Calculated properties

| Compound | Space group | Theory | Result |
|---|---|---|---|
| ScPd7P2 | I4/mmm | r2SCAN | g(EF) 0.40 per eV per atom |
| C8H18N2O4 | P-1 | r2SCAN+rVV10 | C44 8.1 GPa; C55 11.9 GPa; C66 5.8 GPa; C14 -0.8 GPa; C15 -0.6 GPa; C16 -1.5 GPa |